Within optB88-vdW, PtIrCu<sub>2</sub>Al<sub>2</sub> intermetallic in No. 42 is found to have an enthalpy of formation of -0.16 eV per atom.
Zr6InBi in Pm-3 was studied in r²SCAN+rVV10 (remark: doubtful: it includes the strain energy of another functional's geometry), where its enthalpy of formation equals -0.29 eV per atom.
Within PET-MAD-S 1.6 (machine-learned potential), Ag4In4S6TeSe in P1 is found to have an enthalpy of formation of -0.55 eV per atom.
FeMnPtAu<sub>5</sub> intermetallic in No. 25 was studied in SOGGA, where its enthalpy of formation equals 0.05 eV per atom.